Computed values

- 1 ML H(fcc)/Ru(0001), C atom (in C6H19N2Si, which has no bond to the surface; bonded to 3 H and Si; C-Si 1.87 Å) of reacted SiMe2(NMe2)2 (turned into C6H19N2Si (with H from the slab, with no bond to the surface)), adsorbate coverage of 0.99 per nm²: RPBE ΔSCF on r2SCAN+rVV10 geometries (remark: not checked against measurements; other products may be lower; a charge-transfer final state, so the main line may lie higher) core-level C 1s binding-energy shift (relative to C bonded to 3 H and Si in gaseous SiMe2(NMe2)2, after adding the adsorbate-free surface's work function) 1.41 eV
- an antiparallel bilayer of HfS2 sliding from AbC AcB to AbC BaC stacking, under a vertical pressure of 1 GPa, sites lettered from the bottom, anions in capitals: HSE06-D3(BJ) on r2SCAN+rVV10 geometries (remark: not checked against measurements) change in the electrostatic potential step (vacuum above minus below) -52.6 mV, switchable 2D polarization (half the magnitude of the change in the vertical dipole per area) 0.233 pC/m
- the reaction AlH2(Cp)* → AlH2* + (Cp)* on Al/Rh-terminated RhAl(110): rev-vdW-DF2 (remark: this method puts whole depositions too far uphill) reaction energy (each species adsorbed separately) 0.14 eV
- the reaction MoHO2F* → MoO2F* + H* on Mo(110): harmonic transition-state theory on r2SCAN+rVV10//rev-vdW-DF2 (remark: the same calculation in rev-vdW-DF2 missed its lab check on barriers) log10 of the forward rate constant in s⁻¹ (200 °C) 11.5, log10 of the forward rate constant in s⁻¹ (300 °C) 11.8, log10 of the forward rate constant in s⁻¹ (400 °C) 12.0, log10 of the backward rate constant in s⁻¹ (300 °C, per site at unit coverages) 9.7
- amorphous Ta$_{50}$C$_{25}$N$_{25}$ with one Ta atom replaced by Cu, sample mean, one value per site: r²SCAN (remark: not checked against measurements; a learned potential made the glass; some hops differ from the host atom's; only 1 site gave a value; sites were chosen for an easy hop of the host's atom) activation energy of the vacancy hop relative to Ta's own (barrier difference less binding) -0.51 eV
- Al$_7$GaN$_8$ (Cm), As$_{Al}$ defect, chemically ordered alloy, 2a site, 4 N neighbors, mean bond length 1.90 Å: r²SCAN unpaired electrons (charge +2) 0.0, unpaired electrons (charge 0) 0.0, unpaired electrons (charge -1) 1, unpaired electrons (charge -2) 0.0, local moment on the As atom (charge -1, in its PAW sphere) 0.28 μB
- interstitial Cu in organosilicate glass (SiCOH) with CH$_2$ making up a quarter of the inter-silicon bridges, defect charge -1, E$_F$ at mid-gap, mean over cells (lowest-energy site in each): DD-PBE0 on r2SCAN geometries (remark: not checked against measurements; the glass is a bond-switching model) solution energy (against a free Cu atom) 0.70 eV
- TiN(111) with θ(O) = 1 at the next N sites and θ(H) = 1/3 on top of the O, reaction pyridine → C5H4N* + H* (by C-H scission), 0.93 nm² periodic slab model: optB88-vdW//r2SCAN+rVV10 (remark: not checked against measurements) reaction energy (from the separated reactants to the adsorbed products) 0.93 eV